At the MACE-MPA-0 (machine-learned potential) level, orthorhombic V₃TiC₄ (space group Cmmm, #65) (remark: without LO-TO splitting) shows a highest zone-center phonon of 728 cm⁻¹.